[HSE06 hybrid DFT] LiCNS (010) surface (space group Pnma, no. 62), 7.3 Å thick film (remark: doubtful: the cells may differ in a second way, such as a distortion that only some of them made, so their differences needn't come from the stated change): calculated Eg = 5.49 eV
[r2SCAN meta-GGA] palladium tin selenide PdSnSe3, phosphorus atom occupying a selenium lattice site (P_{Se}) (next to 3 Pd) in a sheet, on 1 of 12 sublattice sites (remark: doubtful: the average over energy may be far from the value at the Fermi level itself, and can even change the other way): electronic DOS in a window of about ±0.4 eV centered on the Fermi energy = 0.334 states/eV per atom